First-principles data

We ran hybrid DFT (HSE06) on defect complex of an oxygen vacancy and an added nitrogen atom near the a-SiO₂/a-InGaZnO₄ heterointerface (6.3 Å into the amorphous InGaZnO4 from interface 2) (remark: one site in one model; a metastable level; the glass itself may hold the carrier; includes a wider rearrangement of the stack; this method missed its lab check) and found that its +2/+1 CTL referenced to the VBM of amorphous InGaZnO₄ is 2.39 eV.

When Mg_Ga defect near the interface between amorphous HfO₂ and the amorphous InGaZnO₄ beneath it (3.1 Å into the amorphous InGaZnO4 from interface 1) is calculated with DFT (r2SCAN) (remark: one site in one model; a metastable level in HSE06; the glass itself may hold the carrier; involves a charge at which the stack's own anions bond to each other; the same calculation in HSE06 missed its lab check), the +1/0 CTL referenced to the VBM of amorphous InGaZnO₄ is 0.61 eV.

When a Ga vacancy near the interface of amorphous Al2O3 on amorphous InGaZnO4 (2.2 Å into the amorphous InGaZnO4 from interface 1) is calculated with hybrid DFT (HSE06) (remark: one site in one model; the glass itself may hold the carrier; includes a wider rearrangement of the stack; this method missed its lab check), the +1/0 CTL referenced to the VBM of amorphous InGaZnO₄ is 1.65 eV.